First-principles data

crystal, space group, method, result
CuLa3SiSe7, P6_3, r²SCAN+rVV10, volume 25.3 Å³ per atom
Y2SeS2, Immm, HSE06 with spin-orbit coupling, "signed inversion gap at the HSE06 level (positive if normal, negative if inverted) 3.07 eV; HSE06+SOC band gap 2.61 eV; HSE06 topological band gap 0.00 eV"